Calculated properties

| formula | system | functional | remark | C_Q (e²qQ/h) of ⁶⁷Zn [MHz] |
|---|---|---|---|---|
| InGaZnO4 in the amorphous state | Zn atom (bonded to 4 O; 3.59 Å from the defect) at interstitial H (charge -1; as H on metal; nearest metals Ga at 1.6 Å, Zn at 1.7 Å, In at 2.9 Å, Zn at 3.0 Å and Zn at 3.5 Å) | HSE06 on r2SCAN geometries | such values missed their lab check; a learned potential made the glass; usually not the lowest form at this charge; includes a lasting rearrangement of the glass | 28.0 |
| amorphous phase of In-Ga-Zn-O with 2:1:1 cation stoichiometry | Zn atom (bonded to 5 O at 1.88 to 2.27 Å), no defects, quench #5 | LAK on r2SCAN geometries | such values missed their lab check; a learned potential made the glass | -25.4 |